{"compound": "(101̄0) Sr₂RuGa₃ surface", "space_group": "P6₃/mmc", "system": "5.0 Å film", "method": "DFT (r2SCAN)", "γ_surf [J m⁻²]": 0.69}